DFT results

SevenNet-0 (machine-learned potential) predicts that Cs₃KAg₂Bi₂ in Pm (remark: doubtful: it relaxed to a cell whose proportions differ from the given one's by over 8%) has an E_f of -0.34 eV/atom.
MACE-MPA-0+D3(BJ) (machine-learned potential) gives Ga₄Te₂SeS in P3m1 an E_f of -0.46 eV/atom.
DFT-PBE predicts that K3NaTe2 in P-4m2 has an E_f of -0.98 eV/atom.
PET-OMat-S (machine-learned potential) predicts that Cd₄Mg₃HgS₄Se₄ in P3m1 has an E_f of -0.82 eV/atom.
DFT-PBE predicts that CsRbAu₂Se₂ in Amm2 has an E_f of -0.78 eV/atom.
DFT (LDA) predicts that InAlN₂ in Pmn2₁ (remark: doubtful: it includes the strain energy of another functional's geometry) has an E_f of -1.05 eV/atom.
DFT-PBE predicts that Ba₃Sr₂Al₉ in R3m has an E_f of -0.23 eV/atom.
DFT-PBE gives ScGeSbTe₃Se in Pm (remark: doubtful: it includes the strain energy of another functional's geometry) an E_f of -0.56 eV/atom.
DFT-PBEsol predicts that Mg₃B₂O₆ in Pnnm has an E_f of -2.75 eV/atom.
MS2 gives a free-standing 2D crystal of 3R-tantalum disulphide (1 layer) (remark: doubtful: it includes the strain energy of another functional's geometry) an E_f of -1.10 eV/atom.
RPBE predicts that Ag₃Cd₃Sn₂ in Pmm2 (remark: doubtful: it includes the strain energy of another functional's geometry) has an E_f of 0.09 eV/atom.
DFT-PBEsol gives SnW₃O₈ in Immm an E_f of -1.80 eV/atom.